Simulation summary

Compound  Space group  System  Method  Remark  Seebeck coefficient at 600 K and a carrier concentration of 1e+18 cm⁻³ [μV/K]  Seebeck coefficient at 600 K and a carrier concentration of 1e+19 cm⁻³ [μV/K]  Seebeck coefficient at 600 K and a carrier concentration of 1e+20 cm⁻³ [μV/K]  Seebeck coefficient at 600 K and a carrier concentration of 1e+21 cm⁻³ [μV/K]
MgZn$_7$Se$_8$  F-43m  hole-type charge carriers  HSE06 + spin-orbit coupling  -  609  411  224  86
tetragonal Mg$_2$TiO$_4$  -  hole-type charge carriers  r2SCAN + spin-orbit coupling  The holes are so heavy that they may hop rather than move in bands, which the calculation assumes  838  639  441  244